Simulation summary

W2SeS3 [#187] by r²SCAN+rVV10 => specific heat (300 K) 0.239 J/g·K